At the DFT (r2SCAN) level, an In atom (neighbours O at 2.05, 2.08, 2.13, 2.15 and 2.20 Å; nearest metal Zn at 2.98 Å; 3.14 Å from the defect) at an O vacancy holding one H (charge 0; as H on metal; the missing O was bonded to 1 In, 1 Ga and 2 Zn; nearest metals Zn at 2.0 Å, Zn at 2.0 Å, Ga at 2.5 Å, In at 2.6 Å and Ga at 3.3 Å) in InGaZnO<sub>4</sub> with an amorphous structure (remark: a learned potential made the glass; this form is never the stable one in HSE06) shows an integrated s spin density within the atom's PAW sphere of 0.002 electrons, a p-projected spin density integrated over the atomic PAW sphere of 0.002 electrons and a d-projected spin population within the atomic PAW sphere of 0.002 electrons. At the PBEsol on rescaled r2SCAN geometries level, a freestanding 2.34 nm thick membrane with (110) surface orientation, made of AuAl<sub>2</sub> (space group Fm-3m) (11 atomic layers) shows a DOS at E<sub>F</sub> of 0.314 states/(eV atom). According to rev-vdW-DF2//r2SCAN+rVV10, the etch step *Al + *NH2 + HF(g) → *Al-F + NH3(g) (HF turning NH2 into NH3; once the site has reacted with 1 HF) on AlN(10-10) with all outermost Al and N atoms singly capped by F and H respectively (0.93 nm² cell) (remark: not checked against measurements; a higher saddle may lie on the way; the saddle covers only a later part of the step) has a reaction barrier measured from the adsorbed initial state of 0.03 eV, a transition state energy E<sub>TS</sub> referenced to the free reactants of -0.46 eV and an overall activation barrier including desorption (largest uphill energy difference from any state to a later one) of 1.15 eV. At the PBEsol on HSE06 geometries level, As on Ge's site next to a vacancy of O in rutile GeO2 (space group P42/mnm) (charge 0, spin 1/2, about Cs symmetry, nucleus: O with 2 Ge at 1.84 to 1.85 Å and 1 As at 2.00 Å, 3.49 Å from the atom with the most spin, mean of 2 alike) (remark: this charge is never the stable one) shows a ¹⁷O isotropic hyperfine coupling constant of -15.5 MHz, a ¹⁷O dipolar hyperfine coupling T (A∥ = a<sub>iso</sub> + 2T) of -3.28 MHz, a ¹⁷O quadrupolar coupling constant C<sub>Q</sub> of 7.38 MHz and a spin density integrated over the atom's Voronoi cell of 0.021 electrons. According to r2SCAN-D4//rev-vdW-DF2, the sublimation 1/2 Al2(C5H10N)2(Me)4(s) → AlC7H16N(g) (C5H10N has SMILES [NH-]C1CCCC1) (molecular crystal, space group P41212, 4 formula units per primitive cell) (remark: the same calculation in rev-vdW-DF2 missed its lab check on differences between like compounds) has an electronic sublimation energy (no vibrational corrections) of 183.0 kJ/mol and a solid-to-gas enthalpy change at 298 K of 176.8 kJ/mol. At the optB88-vdW on rev-vdW-DF2 geometries level, an ordered monolayer of the phosphonic acid C18H39O3P (R-PO(OH)2 → RPO3* + H2, R = octadecyl) on pristine (0001) facet of Co (3.17 molecules per nm², 1 per cell) (remark: not checked against measurements; noisy by about 0.05 eV) shows a substrate work function before coating of 5.23 eV. According to ωB97M-V//r2SCAN+rVV10, SiMe2(NMe2)2 adsorbed on bare monoclinic HfO2(001) (coverage 0.95 per nm², intact) (remark: not checked against measurements; the surface is metastable, as it has a lower form; a bond of the surface opens) has an E<sub>ad</sub> (negative values indicate attraction to the surface) of -2.15 eV. At the HSE06 ΔSCF on r2SCAN+rVV10 geometries level, a surface Ga atom (bonded to 4 O, and to O of the adsorbate; 1.9 Å below the adsorbate-free surface's top heavy atom) beside the adsorbed product of the step OH* + MeSO3H → O3SMe* + H2O on hydroxylated β-Ga2O3(010), with 5.8 terminal OH and 5.8 bridging OH per nm² (coverage 0.73 per nm²) (remark: its lab check passed, but had no case like this; the product may have lower forms) shows a ΔE<sub>B</sub>(Ga 2p3/2) relative to the substrate line of 0.52 eV. At the optB88-vdW//rev-vdW-DF2 level, the reaction CH3CH2I* → CH3CHI* + H* on Ru(0001) precovered with 3.1 Me-amd per nm² (1.59 nm² cell, Me-amd: N,N'-dimethylacetamidinate) (remark: the same calculation in rev-vdW-DF2 missed its lab check on clean surfaces' barriers; the barrier may be too high, as the path starts above the reactants' lowest state; the clean surface's cell may differ in width; the clean surface's value is doubtful; further bonds break past the saddle) shows a transition-state energy relative to that on the clean surface, both referenced to the gas phase of 2.34 eV. At the DFT (r2SCAN) level, the Ge<sub>Y</sub>–Va<sub>O</sub> center in cubic Y<sub>2</sub>O<sub>3</sub> (charge -1, on the Y site with 6 O at 2.25 to 2.33 Å) shows a Bader charge of one Y atom 4.2 Å from the defect center of 2.20 e, a Bader charge of one O atom 4.6 Å from the defect center of -1.48 e, a Bader charge of one Y atom 5.1 Å from the defect center of 2.19 e and a Bader charge of one O atom 5.7 Å from the defect center of -1.46 e. At the PBEsol on r2SCAN geometries level, substitutional In on the Ta site in amorphous Ta<sub>50</sub>C<sub>25</sub>N<sub>25</sub> (mean over sites) (remark: not checked against measurements; a learned potential made the glass) shows a substitution energy with bulk In and bulk Ta as reference states of 3.27 eV. At the RPBE on r2SCAN geometries level, a single interstitial Au atom in a-Ta<sub>4</sub>N<sub>5</sub> (relaxed from the largest voids, mean over sites) (remark: the same calculation in r2SCAN missed its lab check; a learned potential made the glass; single hops understate the barrier to diffusion) shows a smallest single-jump activation barrier of 2.16 eV. According to ωB97M-V/C-PCM//B3LYP-D4, wet-chemical scission of the titanium silicate model compound TiF<sub>3</sub>–OSi(OH)<sub>3</sub> at its Ti–O bond by aqueous H<sub>2</sub>O<sub>2</sub> along a pathway that conserves the O–O bond (3 further explicit waters, etchant at 1 mol/L, a path on which the metal first binds the new group) (remark: this method missed its lab check; the change with temperature is unreliable; the metal has fewer neighbors than in many solids, so may react far more easily than its film; the metal may hold too few waters; ωB97M-V's barriers on metals are below measured ones; forms with a further bridge, which can be much lower, were left out) has a log10(k<sub>Eyring</sub>/s⁻¹) per bond at 80 °C with 1 mol/L etchant of 5.8. According to rev-vdW-DF2, the band of the bend of H bonded to Si and Sn (the lower in wavenumber of 2 such; one mode per cell) at the reacting site after the step SnH4(g) → SnH3* + H* (at neighbouring atoms of two dimers in one row (bare Si and bare Ge)) on clean, 2×1-reconstructed (001) face of silicon (2.4 nm² cell) (remark: the product may have lower forms; less sure, as it couples to atoms that were held) has a harmonic vibrational wavenumber ν̃ of 524 cm^-1. According to r2SCAN ΔSCF, an O atom (neighbours In at 2.17 Å (which has 6 O), In at 2.19 Å (6 O), In at 2.35 Å (6 O), In at 2.40 Å (5 O); 3.86 Å from the defect) at an O vacancy (charge 0; the missing O was bonded to 4 In; nearest metals In at 1.8 Å, In at 2.0 Å, In at 2.4 Å, In at 2.7 Å and In at 3.6 Å) in amorphous In-Ga-Zn-O (In:Ga:Zn = 4:1:1) (remark: not checked against measurements; a learned potential made the glass; it may ionize in a larger cell) has a core-electron binding energy shift ΔCEBE of O 1s from the O mean in the defect-free film of -0.40 eV. According to DFT (r2SCAN), the Ni<sub>i</sub> defect in ordered AlSb<sub>0.125</sub>As<sub>0.875</sub> (space group F-43m) (an ordered alloy) has a Bader charge of the Ni atom in charge state +1 of -0.22 e and a Bader charge of the Ni atom in charge state 0 of -0.46 e. At the PBEsol on rescaled r2SCAN geometries level, the N<sub>i</sub> defect in Re (space group P6<sub>3</sub>/mmc) (under 1 bar of N2, if no compound forms) (remark: the same calculation in r2SCAN missed its lab check on heats of solution) shows a log10 of the nitrogen solubility (atoms per host atom) at 100 °C of -4.6, a log10 of the nitrogen solubility (atoms per host atom) at 400 °C of -4.6 and a log10 of the nitrogen solubility (atoms per host atom) at 800 °C of -4.5. At the hybrid DFT (HSE06) level, an adatom of F on free-standing monolayer WSe2 (2H) under 2% biaxial compression (remark: such sites, shapes and spins missed their lab check) shows a total spin magnetisation (q = +1) of 0.0 Bohr magnetons, a distance from F to the nearest Se atom, charge state q = +1 of 1.75 Å, a F atom height h relative to the outer atomic plane of the sheet at charge +1 of 1.51 Å, a net Bader charge of F in the +1 charge state of -0.60 e, a total spin magnetisation (q = 0) of 1 Bohr magnetons and a distance from F to the nearest Se atom, charge state q = 0 of 2.00 Å. According to RPBE//rev-vdW-DF2, the reaction Al(dmap)(CH3)2* → Al(dmap)(CH3)* + CH3* on Al-terminated θ-CuAl2(001) precovered with 3.3 dmap per nm² (1.83 nm² cell, dmap: 1-dimethylamino-2-propoxide) (remark: this method puts whole depositions too far uphill) has a ΔE<sub>rxn</sub> (species adsorbed separately) of 1.04 eV. According to DFT (r2SCAN), the N<sub>O</sub>–N<sub>O</sub> center in rhombohedral perovskite LaAlO<sub>3</sub> (charge +4, C1 symmetry, atom: one of the defect's two N, with 1 N, 1 Al and 2 La as neighbours) (remark: the structure may be metastable in r2SCAN) has an on-site force constant along the stiffest axis (all other atoms fixed) of 134.2 eV/Å², an on-site force constant along the intermediate principal axis (all other atoms fixed) of 6.92 eV/Å² and an on-site IFC (softest axis, other atoms fixed) of 4.41 eV/Å². At the ωB97M-V with measured sublimation enthalpies and rev-vdW-DF2's formation energy of the solid level, the reaction Ni(EtCp)2(g) + SiH4(g) → NiSi(s) + 2 cyclo[C(CHCH3)CHCHCHCH](g) + 3 H2(g) (remark: this method missed its lab check) shows a change in enthalpy on reaction, ΔH, at 298 K of 0.39 eV. According to DFT (PBEsol), S hopping between interstitial positions in MgO (path: the lowest for long-range travel, charge 0) (remark: not checked against measurements) has a migration barrier E<sub>m</sub> of 0.75 eV. According to binary-encounter-Bethe (BEB) theory on G0W0 levels//ωB97X-D3(BJ), gaseous InMe2(OPh) (name: dimethyl(phenoxo)indium) (remark: not checked against measurements) has an electron-impact total ionization cross section (TICS) at 8 eV of 0.0480 Å², an electron-impact total ionization cross section (TICS) at 10 eV of 0.705 Å², an electron-impact total ionization cross section (TICS) at 12 eV of 1.98 Å², an electron-impact total ionization cross section (TICS) at 15 eV of 4.83 Å², an electron-impact total ionization cross section (TICS) at 20 eV of 10.6 Å² and an electron-impact total ionization cross section (TICS) at 30 eV of 18.9 Å². At the r2SCAN+rVV10//rev-vdW-DF2 level, the reaction MoCp(CO)2(NO)* → Mo(CO)2(NO)* + (Cp)* on Mo(110) precovered with 11.4 O per nm² (1.75 nm² cell) (remark: the same calculation in rev-vdW-DF2 missed its lab check on clean surfaces' barriers; the layer has a lower arrangement that the search missed; the layer rearranges into a higher form than its reference, and a lower one may exist) shows an apparent activation energy relative to the gas-phase reactant of -0.01 eV. At the r2SCAN+rVV10 on rescaled rev-vdW-DF2 geometries level, Ir substituting for one Ni atom at a depth of 0.7 Å in Si-terminated NiSi<sub>2</sub>(111) (remark: the same calculation in rev-vdW-DF2 missed its lab check on pure metals) shows a substitution energy of Ir for Ni relative to solid Ir and ferromagnetic bulk Ni of -0.52 eV and a segregation energy relative to the equivalent site 3.8 Å below the surface (negative if this site is favored) of 0.18 eV. At the PBEsol ΔSCF on r2SCAN geometries level, Al on Zr's site next to La on Zr's site in monoclinic ZrO2 (space group P21/c) (charge -2, atom: O with 1 Al at 1.84 Å, 1 Zr at 2.07 Å and 1 La at 2.32 Å, 1.8 Å from the defect) (remark: such values missed their lab check) shows an O 1s core-level shift relative to the same site in the perfect crystal of -0.86 eV and an O 1s BE shift referenced to the mean over O sites in the pristine host of -1.08 eV. According to harmonic transition-state theory on optB88-vdW//rev-vdW-DF2, the Ir(211) surface step N<sub>2</sub>H<sub>4</sub>(a) → NH<sub>2</sub>NH(a) + H(a) (1.6 MeCp/nm² preadsorbed) (1.82 nm² cell) (remark: the same calculation in rev-vdW-DF2 missed its lab check on clean surfaces' barriers) has a log10 k<sub>fwd</sub> (s⁻¹) at 200 °C of 8.5, a log10 k<sub>fwd</sub> (s⁻¹) at 300 °C of 9.2, a log10 k<sub>fwd</sub> (s⁻¹) at 400 °C of 9.8 and a 300 °C reverse rate constant per site at unit coverages, log10(k/s⁻¹) of 2.2. At the r2SCAN+rVV10 level, the band of the Si-N stretch of NH2 bonded to Hf and Si (one mode per cell) at the reacting site after the step N-H* + HfCl4 → N-HfCl3* + HCl on amorphous Si3N4 with 4.3 NH2 and 4.3 NH per nm² (1.2 nm² cell) (remark: not checked against measurements; one small patch, and a learned potential made the glass; the product may have lower forms) shows an I<sub>IR</sub> per cell (E ⊥ surface) of 6.6 km/mol. At the transition-state theory on HSE06-D3(BJ)//r2SCAN+rVV10 with a CCSD(T) cluster correction level, the reaction O-H* + BF3 → O-BF2* + HF (first ligand exchange) on α-cristobalite SiO<sub>2</sub>(101) surface with 4.9 single silanol groups/nm² (1.63 nm² cell) (remark: r2SCAN+rVV10 missed its lab check on barriers) shows a log10 of the first-order rate constant in s⁻¹ for barrier crossing from the adsorbed state at 300 °C of 5.8 and a log10 of the first-order rate constant in s⁻¹ for barrier crossing from the adsorbed state at 400 °C of 6.7. According to hybrid DFT (HSE06), the Hf<sub>Al</sub> defect in ordered AlSb<sub>0.75</sub>As<sub>0.25</sub> (space group P-43m) (an ordered alloy) (remark: spin-orbit coupling matters here, and is left out; less sure for a partly filled d or f shell; this method missed its lab check) has a transition level ε(+1/0) measured from the VBM of 1.10 eV and a transition level ε(+1/0) measured down from the CBM of 0.33 eV. According to DFT (PBEsol), the Li<sub>i</sub> defect in diamond (C) (neutral, 1 unpaired electron) (remark: from a small supercell, whose images affect the defect strongly) has a d(Li–C) for the 6th–7th nearest C atoms of 1.83 Å, a k<sub>stretch</sub>(Li–C) for the 6th–7th nearest C of 6.8 eV/Å², a d(Li–C) for the 8th–9th nearest C atoms of 1.85 Å, a k<sub>stretch</sub>(Li–C) for the 8th–9th nearest C of 5.9 eV/Å², a Li–C distance (10th nearest C atom) of 1.94 Å and a Li–C stretching force constant for the 10th nearest C atom of 3.5 eV/Å². At the PBEsol ΔSCF on HSE06 geometries level, an O atom (bonded to 1 Ga at 1.97 Å and 2 Hf at 2.05 to 2.11 Å; 2.3 Å from the defect's centre; 1.0 Å into the amorphous HfO2 from the interface at the Ga face (0001) of GaN) at an O vacancy (charge +2; 2.5 Å into the amorphous HfO2 from the interface at the Ga face (0001) of GaN) in a stack of (0001) GaN capped with HfO<sub>2</sub> (remark: atoms' shifts narrowly missed their lab check; one small model of the interface) shows an O 1s binding energy shift with respect to the same atom without the defect of 0.64 eV, an O 1s initial-state shift referenced to the same atom without the defect of 0.73 eV and an O 1s ΔBE, final-state part (with defect minus without, same atom) of -0.09 eV.